{"formula": "RbF", "sg": "Fm-3m, cubic", "case": "(0 0 1) surface, 8.2 Å film", "xc": "SevenNet-0 (machine-learned potential)", "surface energy [J/m²]": 0.2}
{"formula": "BaTaSbO6", "sg": "P312", "case": "(11-20) surface, 5.4 Å film", "xc": "SevenNet-0 (machine-learned potential)", "surface energy [J/m²]": 0.7}
{"formula": "Ga2InAs3", "sg": "I-4m2, tetragonal", "case": "(1 0 0) surface, 4.2 Å film", "xc": "PBE", "surface energy [J/m²]": 0.4}
{"formula": "Ga4In2Au3", "sg": "P-3m1, trigonal", "case": "(10-10) surface, 7.7 Å film", "xc": "PBE+D3(BJ)", "remark": "doubtful: it includes the strain energy of another functional's geometry", "surface energy [J/m²]": 1.0}
{"formula": "Si2CGe", "sg": "R3m", "case": "(11-20) surface, 10.1 Å film", "xc": "PET-OMAD-S (machine-learned potential)", "remark": "doubtful: the cells may differ in a second way, such as a distortion that only some of them made, so their differences needn't come from the stated change", "surface energy [J/m²]": 0.6}
{"formula": "MgCdSSe", "sg": "P3m1", "case": "(11-20) surface, 6.3 Å film", "xc": "PBE", "remark": "doubtful: it includes the strain energy of another functional's geometry", "surface energy [J/m²]": 0.4}
{"formula": "3C-AlN", "case": "(1 1 0) surface, 7.8 Å film", "xc": "PBEsol", "remark": "doubtful: it includes the strain energy of another functional's geometry", "surface energy [J/m²]": 2.4}
{"formula": "Tl2CO", "sg": "P3m1, trigonal", "case": "(11-20) surface, 7.7 Å film", "xc": "PBE", "surface energy [J/m²]": 0.6}